{"compound": "ZnAlSbTe(010) surface", "space_group": "Pmn2₁", "system": "against: TiO2", "method": "band alignment (HSE06, as a correction to r2SCAN+rVV10)", "ΔEc vs rutile TiO₂ (HSE06, most stable face) [eV]": 1.97, "hole barrier height from rutile TiO₂ (HSE06) [eV]": -3.21, "lowest energy barrier for charge injection from rutile-phase TiO₂ with the HSE06 hybrid functional [eV]": -3.21}